We ran r²SCAN ΔSCF on r²SCAN+rVV10 geometries on a C atom (in C2H6N; bonded to 3 H and N; one of 2 alike) of the adsorbed product of the step Ge-H* + SiMe3(NMe2) → Ge-NMe2* + SiHMe3 on Ge(100)-(2×1), with one H on each dimer atom (coverage 0.78 per nm²) (remark: not checked against measurements; the product may have lower forms) and found that its C 1s CLS (reference: C bonded to 3 H and 1 N in gaseous TMSDMA) is -1.22 eV, its C 1s BE shift (initial-state only, vs. C bound to 3 H and N in TMSDMA gas) is 0.39 eV and its final-state contribution to the C 1s core-level shift relative to C bonded to 3 H and N in gas-phase SiMe3(NMe2) is -1.61 eV.

When CH4 over fluorinated rutile SnO2(110) bearing F at 4.7 nm⁻² in terminal and 4.7 nm⁻² in bridging sites (coverage 0.78 per nm², intact) is calculated with r²SCAN+rVV10 (remark: not checked against measurements; depends on the slab's thickness), the adsorbate binding energy Eb (more negative = stronger binding) is -0.17 eV.

We ran r2SCAN on Pt2Al3 (P-3m1) (remark: not checked against measurements) and found that its a-axis ρ₀λ figure of merit in the constant-mean-free-path approximation is 14.4 ×10⁻¹⁶ Ω m², its product of bulk resistivity and electron mean free path for current along c, with constant mean free path is 28.5 ×10⁻¹⁶ Ω m² and its (ρ₀λ)_avg, average over transport directions, constant mean free path is 17.2 ×10⁻¹⁶ Ω m².

We ran r2SCAN on Sn on Ga's site near the interface of amorphous HfO2 on amorphous InGa3Zn2O8 (2.6 Å into the amorphous InGa3Zn2O8 from interface 1) (remark: one site in one model; shallow levels aren't counted) and found that its stable charge q between the valence and conduction band edges of a-InGa3Zn2O8 is 1 e.

When the reaction O-H* + HfCp(NMe2)3 → O-Hf(C5H5)(NMe2)2* + HNMe2 (HfCp(NMe2)3 = (cyclopentadienyl)tris(dimethylamido)hafnium) at a full inhibitor layer of butyl(dimethylamino)dimethylsilane (bound by SiMe2(nBu)(NMe2) + H* → SiC6H15* + C2H7N; 2.1 per nm²), less one molecule per cell, on amorphous SiO2 with 4.1 OH per nm² (1.45 nm² cell) is calculated with r²SCAN+rVV10 (remark: not checked against measurements; an unconfirmed saddle; one patch of a glass that a learned potential made; the slab has a lower form), the transition-state energy relative to the separated reactants is -0.90 eV, the Ea from the adsorbed state is 0.15 eV and the transition-state energy difference between the inhibited and uninhibited surfaces (inhibited − uninhibited, each at its best site) is 0.69 eV.

We ran r²SCAN+rVV10 on polar Pca2₁ Hf0.5Zr0.5O2 containing Y on 6.25% of cation sites together with compensating O-site vacancies on 1.56% of O sites ((001) film at +2% biaxial strain, one quasi-random Hf15Zr15Y2O63 cell) and found that its theoretical density is 7.798 g/cm^3 and its effective polar phonon frequency is 282 cm⁻¹.

We ran optB86b-vdW on a bilayer of GaSe-type In2SSe (S-In-In-Se from the bottom) on InSe in AbbA BccB stacking (sites lettered from the bottom, anions in capitals, strained to a common lattice) (remark: not checked against measurements; sensitive to the choice of valence shells) and found that its distance from the top atomic plane of the lower layer to the bottom atomic plane of the upper layer is 2.954 Å.

When the reaction Ga* + 3 F* + 3 H(Me2amd)(g) → Ga vacancy + Ga(Me2amd)3(g) + 3 HF(g) (Me2amd = N,N'-dimethylacetamidinate) at a top Ga atom (originally bonded to 3 F and 2 O) on fluorinated β-Ga2O3(010) with 11.6 F/nm² (1.37 nm² cell) is calculated with rev-vdW-DF2//r²SCAN+rVV10 (remark: r2SCAN+rVV10 missed its lab check on which materials etch; the surface is metastable, as it has a lower form), the overall reaction energy per removed atom is 4.09 eV.

When a Ga atom (bonded to 5 O; 3.97 Å from the defect) at an O vacancy (charge 0; the missing O was bonded to 1 In, 1 Ga and 2 Zn; nearest metals Zn at 1.7 Å, Zn at 1.7 Å, Ga at 1.7 Å, In at 2.4 Å and In at 3.4 Å) in non-crystalline InGaZnO4 formed by cooling at 270 kelvin per picosecond is calculated with r2SCAN (remark: such values missed their lab check; a learned potential made the glass; includes a lasting rearrangement of the glass), the NQCC C_Q for Ga-71 is -10.9 MHz and the electric field gradient asymmetry parameter is 0.32.

We ran harmonic transition-state theory on r²SCAN+rVV10//rev-vdW-DF2 on the reaction Mo((CH3)3CN)2(C2H5)Cl* → Mo((CH3)3CN)2(C2H4)Cl* + H* on Mo(110) (remark: the same calculation in rev-vdW-DF2 missed its lab check on barriers) and found that its log10 of the reverse rate constant in s⁻¹ at 300 °C, per site at unit coverages is 1.7.

When Sr_Hf–V_O complex at the 180° (010) domain wall in orthorhombic Pca2_1 Hf0.5Zr0.5O2 (with the tetragonal pattern kept and the polar layers in register, cations ordered in planes that alternate along c, charge 0, defect at (0, 0, 0) and (0.25, -0.25, 0.25) of the non-polar parent's cell, 3-fold O site, one defect per 53 Å² of wall) is calculated with HSE06 on r²SCAN+rVV10 geometries (remark: not checked against measurements; the defect partly reverses its neighbours; the defect changes its form as the wall passes; a layer can be half reversed, so the wall's places are only nominal; the wall slides freely from some places; a lower form on the path isn't counted), the binding energy of the defect to the domain wall, positive for attraction is 0.460 eV.

We ran optB88-vdW//rev-vdW-DF2 on the reaction Ir(C2H4)2Cp(g) + 4 AlH(CH3)2(g) → IrAl(s) + AlCp(g) + 2 Al(CH3)3(g) + 2 C2H4(g) + H2(g) + 2 CH4(g) (remark: this method missed its lab check, putting depositions too far uphill) and found that its electronic energy of reaction is -4.23 eV, its Gibbs free energy of reaction at 200 °C and 1 bar partial pressure of each gas is -5.57 eV, its Gibbs free energy of reaction at 300 °C and 1 bar partial pressure of each gas is -5.87 eV and its Gibbs free energy of reaction at 400 °C and 1 bar partial pressure of each gas is -6.16 eV.

When hexagonal ZrP (r2SCAN structure) is calculated with HSE06, the average carrier speed at the Fermi level is 6.04 ×10⁵ m/s.

When polar orthorhombic (Pca21) Hf0.5Zr0.5O2 with Ti on 6.25% of the cation sites ((111) film at -1% biaxial strain, one quasi-random Hf15Zr15Ti2O64 cell, uniform polarization reversal with the polar and spacer layers swapping roles) is calculated with HSE06 on r²SCAN+rVV10 geometries (remark: another path to the same state is lower), the calculated bandgap (at the transition state) is 5.11 eV.

We ran r²SCAN+rVV10 on the reaction NH3(g) + CH3* → NH2* + CH4(g) (exchange with a surface group; the molecule's H atom bonds to the surface group's C atom, and the rest of the molecule stays on the surface) at a surface Ga atom on H-terminated Al0.25Ga0.75N(0001) apart from the reaction site (H on three top atoms in four, a neighbouring Ga bears H, 1.04 nm² cell) (remark: not checked against measurements; one random arrangement of the alloy) and found that its activation barrier from the adsorbed state is 1.56 eV, its transition-state energy relative to the separated reactants is -0.53 eV and its reverse barrier height with respect to the products in their adsorbed state is 0.18 eV.

We ran r2SCAN on an In atom (with a share of the trapped electrons; neighbours O at 2.14, 2.19, 2.22, 2.29 and 2.53 Å; nearest metal Zn at 2.85 Å; 1.84 Å from the defect) at an O vacancy (charge 0; the missing O was bonded to 3 In and 1 Zn; nearest metals In at 1.8 Å, In at 2.0 Å, Zn at 2.1 Å, In at 2.6 Å and Ga at 3.3 Å) in amorphous InGaZnO_x (In/Ga/Zn molar ratio 2/1/1) (remark: not checked against measurements; a learned potential made the glass; with the core hole its sign may differ) and found that its initial-state In 1s core-level binding energy shift relative to the In average in the defect-free film is 0.19 eV and its initial-state In 1s core-level binding energy shift relative to the same atom in the defect-free structure is 0.50 eV.

We ran a collision-limit estimate on ωB97M-V//PBE0-D3(BJ) on the gas-phase reaction ScCp2Br → ScCp2 + Br (remark: not checked against measurements; unsure, as CCSD(T) disagrees) and found that its common logarithm of an upper bound on the high-pressure-limit rate constant in s⁻¹ at 200 °C is -28.3, its common logarithm of an upper bound on the high-pressure-limit rate constant in s⁻¹ at 300 °C is -20.5 and its common logarithm of an upper bound on the high-pressure-limit rate constant in s⁻¹ at 400 °C is -14.9.

When the reaction [C2H6N]* + Ru(dmbd)(CO)3 → [C2H6N]Ru(dmbd)(CO)2* + CO (Ru(dmbd)(CO)3 = tricarbonyl(2,3-dimethylbutadiene)ruthenium) at a full inhibitor layer of bis(dimethylamino)dimethylsilane (bound by SiMe2(NMe2)2 → SiC4H12N* + C2H6N*; 1.1 per nm²), less one molecule per cell, on bare TiN(100) (1.78 nm² cell, gas at 10 Pa) is calculated with transition-state theory on r²SCAN+rVV10 (remark: not checked against measurements; with estimated vibrations), the Arrhenius activation energy for desorption of the gaseous product at 250 °C is 0.32 eV, the base-10 logarithm of the Arrhenius A factor for release of the gaseous product from the surface, in s⁻¹, at 250 °C is 15.7 and the log10 of the rate coefficient for desorption of the gaseous product in s⁻¹ at 250 °C is 12.6.

We ran r2SCAN on Co migration by the vacancy mechanism in Al3Sc (Pm-3m) (on Al's site, paired with a vacancy of Al) (remark: not checked against measurements; activation energies built on it missed their lab check) and found that its 3D migration barrier is 1.39 eV and its E_saddle,max (solute hops) − E_min (solute–vacancy pair) is 1.39 eV.

We ran ωB97M-V/SMD//B3LYP-D4 on aqueous-phase scission of the tin–oxygen bond in Sn(OH)2F-OSn(OH)3 (a molecular model for SnO2) by the OH⁻ ion (3 further explicit waters, etchant at 1 mol/L, hydrolysis) (remark: this method missed its lab check; the change with temperature is unreliable; the metal has fewer neighbors than in many solids, so may react far more easily than its film; the metal may hold too few waters; ωB97M-V's barriers on metals are below measured ones; forms with a further bridge, which can be much lower, were left out) and found that its ΔG‡(80 °C, largest rise from reactants or any earlier minimum) is 49.3 kJ/mol and its log10 of the per-bond transition state theory rate in s⁻¹ at 80 °C in 1 M etchant is 5.6.

We ran HSE06 on an O vacancy near the interface of SiO2 on 4H-SiC(11-20) (3.0 Å into the amorphous SiO2 from interface 2, at a site bonded to 2 Si) (remark: one site in one model; one charge is only metastable; this method missed its lab check; includes rebonding) and found that its vertical +1-to-0 level measured from the valence band maximum of 4H-SiC is 1.66 eV, its structural relaxation energy after vertical charging, q = +1 to q = 0 is 2.12 eV and its configuration-coordinate difference ΔQ between the +1 and 0 charge states is 4.4 amu^½ Å.

We ran RPBE ΔSCF on r²SCAN+rVV10 geometries on a Cl atom (bonded to Si, and to Ti of the surface) of intact adsorbed SiMe3Cl on clean C54 TiSi2(001) surface (coverage 0.64 per nm²) (remark: not checked against measurements; the thin slab distorts; the surface is metastable, as it has a lower form; at best metastable, as a reacted form is lower) and found that its core-level Cl 2p3/2 binding-energy shift (relative to Cl bonded to Si in gaseous SiMe3Cl, after adding the adsorbate-free surface's work function) is -0.91 eV.

When the removal of one surface atom as SiF2(g) on F-covered Si(100) at 10.2 F atoms/nm², starting from the clean p(2×2) buckled-dimer surface (1.18 nm² cell) is calculated with r²SCAN+rVV10 (remark: not checked against measurements; a rebuilt layer, which a real surface needn't reach; an upper bound), the lowest-energy removal cost among the sites examined, any ligands taken off the surface is 3.21 eV.

When O(ads) on the Pd (111) facet (1.7 O atoms/nm², most stable site) is calculated with rev-vdW-DF2, the maximum displacement of the host atoms is 0.07 Å and the host-lattice strain energy is 0.10 eV.